Simulation summary

- orthorhombic CuPS (space group Pna2₁, no. 33): the study of doping limits (r2SCAN, against HSE06's band edges) n-type pinning energy below the CBM 0.56 eV, p-type dopability limit above the valence band edge -0.97 eV
- tetragonal SrSnO₃ (space group I4/mcm, no. 140): the study of doping limits (r2SCAN, against HSE06's band edges) n-type pinning energy below the CBM -0.91 eV, p-type dopability limit above the valence band edge 1.03 eV, lower of the n-type and p-type doping limits -0.91 eV
- SrZnPF (space group P4/nmm): the study of doping limits (r2SCAN, against HSE06's band edges) n-type pinning energy below the CBM 0.19 eV
- monoclinic Li₄ZnGe₂Te₃S₄ (space group C2, no. 5): the study of doping limits (r2SCAN+rVV10, against HSE06's band edges) n-type pinning energy below the CBM 0.90 eV, p-type dopability limit above the valence band edge 0.98 eV, lower of the n-type and p-type doping limits 0.90 eV
- monoclinic BiAsSe₃ (space group P2₁/c, no. 14): the study of doping limits (r2SCAN+rVV10, against HSE06's band edges) n-type pinning energy below the CBM 0.26 eV
- Ag2TeO3 (space group P21/c): the study of doping limits (r2SCAN, against HSE06's band edges) n-type pinning energy below the CBM 1.42 eV
- orthorhombic LaRhO₃: the study of doping limits (r2SCAN, against HSE06's band edges) n-type pinning energy below the CBM 0.45 eV, p-type dopability limit above the valence band edge -1.36 eV, lower of the n-type and p-type doping limits -1.36 eV
- tetragonal Tl₂SrTe₂ (space group P4/nmm, no. 129): the study of doping limits (r2SCAN, against HSE06's band edges) n-type pinning energy below the CBM 0.13 eV, p-type dopability limit above the valence band edge -0.22 eV